Calculated properties

the reaction Ti(N(CH3)2)3(Cp)* → Ti(N(CH3)2)2(Cp)* + N(CH3)2* on Si-terminated C54-TiSi2(111) precovered with 8.8 Cl per nm², 1.82 nm² cell by optB88-vdW//rev-vdW-DF2 (remark: the same calculation in rev-vdW-DF2 missed its lab check on clean surfaces' barriers; the surface itself rearranges; the layer rearranges into a lower form than its reference; an adsorbed state may be short-lived; counts from the reactant's rearranged layer; the top may be too high, as its layer is in a higher form than the reactant's; may include a further rebuilding of the surface) => barrier height from the adsorbed reactant to the transition state 0.99 eV
beta-Ga2O3 (010) (clean surface), surface O atom (bonded to 2 Ga, and to Ge of the adsorbate; level with the adsorbate-free surface's top heavy atom) beside reacted GeH4 (split into GeH3 (on O) and H (on Ga)), coverage 0.73 per nm² by HSE06 ΔSCF on r2SCAN+rVV10 geometries (remark: its lab check passed, but had no case like this; the surface is metastable, as it has a lower form; other products may be lower) => O 1s core ionization energy (relative to the vacuum level of the surface with no adsorbate, calibrated using one experimental peak) 537.02 eV, O 1s binding energy shift relative to the substrate peak 0.73 eV
wurtzite GaN containing 4.17 at.% iron relative to total cations, stress-free, one quasi-random Ga46Fe2N48 cell, uniform polarization reversal through the layered hexagonal structure by r2SCAN+rVV10 (remark: not checked against measurements) => barrier height for polarization switching 470.4 meV per formula unit, energy difference between the reversed and initial states at fixed dopant positions 0.0 meV per formula unit
α-quartz SiO2(0001) with 9.7 F per nm², after adsorbing 1.4 HF per nm², 1.44 nm² cell by HSE06//r2SCAN+rVV10 (remark: a rebuilt layer, which a real surface needn't reach) => valence band edge of the top half of the slab, referenced to the vacuum level -9.21 eV, conduction band minimum of the slab's upper half relative to vacuum -1.73 eV
the reaction HCOOH* → HCO* + OH* on Mo(110) precovered with 2.9 (CH3)3CN per nm², 1.75 nm² cell by optB88-vdW//rev-vdW-DF2 (remark: the same calculation in rev-vdW-DF2 missed its lab check on clean surfaces' barriers; the clean surface's cell may differ in width) => change in apparent activation energy relative to the clean surface, both measured from the gas phase 0.48 eV
cubic trimolybdenum silicide (space group Pm-3n), Ir_Si center by optB86b-vdW on r2SCAN geometries (remark: not checked against measurements) => defect formation energy of dissolved Ir, chemical potentials fixed by bulk Ir and bulk Si 1.02 eV
hydroxylated m-HfO2(-111) with terminal and bridging OH coverages of 2.3 and 2.3 nm⁻², C atom (in C6H14O2Ti; bonded to H, O and 2 C; C-O 1.42 Å, C-C 1.52 Å) of the adsorbed product of the step O-H* + O-Ti(OiPr)3* → (O)2Ti(OiPr)2* + iPrOH (earlier: Ti(OiPr)4 binds at O-H and loses OiPr as iPrOH), coverage 0.76 per nm² by r2SCAN on r2SCAN+rVV10 geometries (remark: the product may have lower forms) => Bader charge on C in the ground state 0.59 e, Bader charge on C in the core-hole state, including the charge of the hole -0.52 e, extra electrons in the adsorbate's Bader volumes with the core hole relative to the ground state (overestimate of charge transfer) 0.19
Ga-Zn-O in the amorphous phase (Ga:Zn at. ratio 2:1), O atom (neighbours Ga at 1.80 Å (which has 4 O), Ga at 1.81 Å (4 O), Zn at 1.94 Å (4 O); 2.79 Å from the defect) at an O vacancy (charge +2; the missing O was bonded to 2 Ga and 1 Zn; nearest metals Zn at 2.2 Å, Ga at 2.7 Å, Ga at 3.3 Å, Ga at 3.5 Å and Zn at 3.5 Å), 1 eV broadening, energy scale calibrated to ZnO's measured peak by r2SCAN with half a core hole (remark: not checked against measurements; a learned potential made the glass) => X-ray absorption cross-section σ at O K-edge peak 1 of 2 1.59 Mb, peak absorption cross section at the oxygen K edge (2nd peak out of 2) 0.71 Mb
clean Ni(111), ordered monolayer of the amine C10H6F17N (R-NH2 → RNH2*, R = 1H,1H,2H,2H-perfluorodecyl), 2.4 molecules per nm², 1 per cell by rev-vdW-DF2 => N_gauche in the tails 0 per cell, average number of molecule–surface bonds 1 per molecule, molecule–substrate bond length d(N–Ni) 2.02 angstrom
β-Si3N4(0001) (NH2: 6.0 nm⁻², NH: 6.0 nm⁻²), band of the twist of NH2 bonded to Hf and Si (mixed with the rock of NH2 bonded to Hf and Si; the lower in wavenumber of 2 such; one mode per cell) at the reacting site after the step N-H* + N-HfCl3* → (N)2HfCl2* + HCl (earlier: HfCl4 binds at N-H and loses Cl as HCl), 1.5 nm² cell by r2SCAN+rVV10 (remark: the product may have lower forms) => portion of the band attributable to the stated motion 51 %
gaseous GeCl2I2, name: dichlorodiiodogermane by binary-encounter-Bethe (BEB) theory on G0W0 levels//ωB97X-D3(BJ) (remark: not checked against measurements) => Maxwellian electron-impact ionization rate coefficient at Te = 2 eV 6.8e-16 m³/s, Maxwellian electron-impact ionization rate coefficient at Te = 3 eV 5.6e-15 m³/s, Maxwellian electron-impact ionization rate coefficient at Te = 5 eV 3.5e-14 m³/s, Maxwellian electron-impact ionization rate coefficient at Te = 10 eV 1.7e-13 m³/s
rock-salt magnesia, Nb_Mg center, net spin 0 μB at charge +3 and 1 μB at charge +2 by r2SCAN (remark: such energies were too low in their lab check) => Eem for electron capture at q = +3 (vertical, if radiative) 2.50 eV, E_abs for electron photoemission to the conduction band from q = +2 (vertical) 4.90 eV, vertical emission energy for radiative hole capture at charge state +2 0.79 eV, vertical valence-band-to-defect transition energy, initial charge +3 3.19 eV
perovskite BaTiO3 with 1 Bi for Ba and 1 Li for Ba in 8 formula units, lowest arrangement found, stress-free, space group P4mm by PBEsol (remark: not checked against measurements) => lowest optical phonon frequency ω(Γ) for the 40-atom cell with no LO-TO correction 71 cm-1, highest Γ-point optical phonon frequency (40-atom cell, without LO-TO splitting) 795 cm-1
P21/c HfO2 with N substituting on 3.12% of anion sites, charge-balanced by O vacancies at 1.56% site concentration, clamped to the polar phase's (001) plane at -2% biaxial strain, in its own lowest orientation, Hf32O61N2 cell by r2SCAN+rVV10 => density ρ 10.447 g/cm3, effective polar phonon wavenumber 367 cm-1
CH3OH* → CH3* + OH* on the Rh(211) surface with 1.7 (Cp) nm⁻² preadsorbed, 1.78 nm² cell by r2SCAN+rVV10//rev-vdW-DF2 (remark: not checked against measurements; the search may have missed a lower arrangement of the layer; the slab's lower magnetic state isn't used) => ΔEr (each adsorbed species calculated separately) -1.10 eV
gas-phase oxidative addition of CH3OH to Ir(Me-amd)(CO)2 to give IrH(Me-amd)(CH3O)(CO)2, Me-amd: N,N'-dimethylacetamidinate by ωB97X-D3(BJ) (remark: a species has a lower, rearranged form) => distance in the product between the formerly bonded O and H atoms 2.60 angstrom, product Mayer bond order for the broken oxygen–hydrogen bond 0.00, length of the newly formed Ir–O bond in the product 2.01 angstrom, Mayer's bond order for the new iridium-oxygen bond in the reaction product 0.64, length of the newly formed Ir–H bond in the product 1.60 angstrom, Mayer's bond order for the new iridium-hydrogen bond in the reaction product 0.87
Rh(111)/Pca2_1-Hf0.5Zr0.5O2(111)/Rh(111) junction in short circuit, 6 cation planes thick, ordered alloy, fcc Rh strained to fit the film, abrupt single-domain model, polarization counted from cubic fluorite, with 1/2 O removed and 1/2 N added for each outermost cation at its top interface, at the top electrode by PBEsol on r2SCAN+rVV10 geometries (remark: the same calculation in r2SCAN+rVV10 missed its lab check; includes any change in the interface's bonding) => ΔφBn on switching P from pointing toward the electrode to pointing away from it 0.12 eV
c-indium sesquioxide, Ni_In center, S6-symmetric In site, charge -1, 2 unpaired electrons, no free-carrier scattering, 1e20 defects/cm³ by PBEsol (partly with r2SCAN force constants) + T-matrix and Boltzmann transport (remark: the same calculation in r2SCAN missed its lab check on dopants that give free carriers; the defect's scattering is probably a little low; leaves out scattering by the defect's spin or reorientation) => phonon thermal conductivity at 300 K with mean free paths limited to 20 nm by boundary scattering 3.48 W/m-K, phonon thermal conductivity at 300 K with mean free paths limited to 100 nm by boundary scattering 5.82 W/m-K, phonon thermal conductivity at 300 K with mean free paths limited to 1000 nm by boundary scattering 9.81 W/m-K
perovskite SrZrO3 with 1 substitutional Zn_Zr and 1 V_O in 8 formula units, lowest arrangement found, stress-free, space group P1, pseudocubic axes a ≤ b ≤ c by PBEsol (remark: not checked against measurements; includes local shifts around the defects) => average polar displacement of Zr along a 0.040 angstrom, mean polar off-centring of zirconium along the b axis 0.014 angstrom, avg. Zr polar shift ∥ c 0.006 angstrom
In-Ga-O in the amorphous phase (In:Ga at. ratio 3:1), In atom (neighbours O at 2.07, 2.09, 2.11, 2.13 and 2.36 Å; nearest metal In at 3.26 Å; 1.96 Å from the defect) at an O vacancy with one H 3.2 Å away (charge 0; as H on metal; the missing O was bonded to 4 In; the metals nearest to the vacant site are In at 1.9 Å, In at 2.0 Å, In at 2.4 Å, In at 3.8 Å and In at 3.8 Å) by r2SCAN (remark: a learned potential made the glass; it may ionize in a larger cell; this form is never the stable one in HSE06) => s-projected atomic spin population (PAW sphere) 0.015 electrons, on-site p spin magnetisation within the PAW radius 0.012 electrons, d spin density integrated over the atom's PAW sphere 0.006 electrons
amorphous In-Zn oxide (In:Zn = 1:1), O atom (bonded to 1 In and 2 Zn; 3.68 Å from the defect) at interstitial H (charge +1; as a hydroxyl; nearest metals Zn at 2.5 Å, Zn at 2.6 Å, Zn at 2.6 Å, In at 2.6 Å and In at 2.8 Å) by r2SCAN (remark: not checked against measurements; a learned potential made the glass; without the cell's charged background, about 0.2 eV higher per unit of positive charge; with the core hole its sign may differ) => initial-state O 1s core-level binding energy shift relative to the O average in the defect-free film -0.05 eV, initial-state O 1s core-level binding energy shift relative to the same atom in the defect-free structure -0.02 eV
the reaction AlH3(N(CH3)3)* → AlH2(N(CH3)3)* + H* on Ru(0001) precovered with 2.5 acac per nm², 1.59 nm² cell, acac: acetylacetonate by harmonic transition-state theory on r2SCAN+rVV10//rev-vdW-DF2 (remark: the same calculation in rev-vdW-DF2 missed its lab check on clean surfaces' barriers; may be too fast, as any rise to the separated fragments isn't counted) => log10 of the rate constant of the forward reaction in s⁻¹ at 200 °C 10.8, log10 of the rate constant of the forward reaction in s⁻¹ at 300 °C 11.3, log10 of the rate constant of the forward reaction in s⁻¹ at 400 °C 11.7, common logarithm of the reaction probability per surface collision from the gas phase at 300 °C, layer blocking not included 0.0
cubic ordered AlSb0.75As0.25 (space group P-43m), Sn_Sb center, an ordered alloy by HSE06 (remark: a charge may not be stable; not checked against measurements) => max. stable charge state q 1 e
Ga-Zn-O in the amorphous phase (Ga:Zn at. ratio 5:1), O atom (bonded to 3 Ga; 2.68 Å from the defect) at interstitial H (charge -1; as H on metal; nearest metals Zn at 1.6 Å, Ga at 1.8 Å, Ga at 2.7 Å, Ga at 2.8 Å and Ga at 2.8 Å) by LAK on r2SCAN geometries (remark: such values missed their lab check; a learned potential made the glass; usually not the lowest form at this charge) => ¹⁷O NMR quadrupolar coupling parameter C_Q 5.46 MHz
an extra Ti atom in amorphous HfO2, mean over cells' lowest sites by r2SCAN (remark: not checked against measurements; a learned potential made the glass; an electronic state is unsure; charge or spin leaves the guest in some cells) => transition level ε(2+/+) measured from the VBM 3.25 eV, transition level ε(+/0) measured from the VBM 3.72 eV
C at the Mo/SiO2 coincidence phase boundary, (110) plane of Mo against the O-terminated (0001) plane of α-quartz SiO2, one solute atom per 1.19 nm², matched at 17:6 surface cells, rotated by 4.7°, SiO2 strained by -0.9% and -4.3% by r2SCAN (remark: this method missed its lab check; an idealized interface, with no sites tried inside the SiO2; the partner has distorted; the conductor would break within itself first; the fracture surfaces are metastable; the bare oxygen-rich face may have a lower form) => solute-induced change in the work of separation per solute atom in the Rice-Wang model, solute on the Mo side after fracture (negative = embrittling) -0.36 eV
zinc-blende aluminum arsenide, C_As–Si_Al, charge 0, C3v symmetry, local vibrational mode: the 3rd highest of 5 found about its light atoms, mostly of atoms other than the defect's Si and C, 2-fold degenerate, in a phonon gap by PBEsol at r2SCAN's lattice (remark: its lab check passed, but had no case like this; further local modes may be missing) => harmonic vibrational frequency (64-site supercell, single k-point) 284 cm-1
sapphire (aluminium oxide), Ga_Al–H_i, net spin 0 μB at charge +1 and 1 μB at charge 0, in a metastable form at charge +1 by DD-r2SCAN (remark: one charge is never the lowest (negative U); such values missed their lab check) => E_abs for electron photoemission to the conduction band from q = 0 (vertical) 7.82 eV, vertical emission energy for radiative hole capture at charge state 0 2.33 eV
wurtzite AlN (space group P63mc), Ni on Al's site, charge -2, 1 unpaired electron, no free-carrier scattering, 1e20 defects/cm³ by r2SCAN + T-matrix and Boltzmann transport (remark: this method missed its lab check on dopants that give free carriers; leaves out scattering by the defect's spin or reorientation) => avg. phonon-defect scattering rate (ΔM only, f = 2 THz) 0.18 ns⁻¹, avg. phonon-defect scattering rate (ΔM only, f = 3 THz) 1.1 ns⁻¹, avg. phonon-defect scattering rate (ΔM only, f = 4 THz) 4.7 ns⁻¹, avg. phonon-defect scattering rate (ΔM only, f = 6 THz) 70 ns⁻¹, avg. phonon-defect scattering rate (ΔM only, f = 8 THz) 55 ns⁻¹, avg. phonon-defect scattering rate (ΔM only, f = 12 THz) 44 ns⁻¹
the product complex of the gas-phase ligand exchange TaH(CH3)2Cl2 + BH3 → TaH2(CH3)Cl2 + BH2CH3, singlet by ωB97M-V//ωB97X-D3(BJ) (remark: not checked against measurements) => ΔH_298 with respect to the isolated reactants -163.0 kJ mol⁻¹
cubic ordered ZnSe0.25S0.75 (space group P-43m), As_Zn center, an ordered alloy by DD-RSH-CAM (remark: a charge may not be stable) => transition level ε(3+/2+) measured from the VBM 0.52 eV, transition level ε(3+/2+) measured down from the CBM 3.19 eV, transition level ε(2+/+) measured from the VBM 0.69 eV, transition level ε(2+/+) measured down from the CBM 3.02 eV, transition level ε(-/2-) measured from the VBM 3.62 eV, transition level ε(-/2-) measured down from the CBM 0.08 eV
Si on Hf's site near the interface of amorphous HfO2 on amorphous In3GaZn2O8, 2.5 Å into the amorphous HfO2 from interface 1, at a site bonded to 8 O by HISS (remark: one site in one model; involves a charge at which the stack's own anions bond to each other; not converged with the cell's size; the same calculation in HSE06 missed its lab check) => disproportionation energy U_eff for 2 D^q → D^(q+1) + D^(q−1), q = +3 -0.36 eV, disproportionation energy U_eff for 2 D^q → D^(q+1) + D^(q−1), q = +2 1.47 eV, disproportionation energy U_eff for 2 D^q → D^(q+1) + D^(q−1), q = +1 -0.89 eV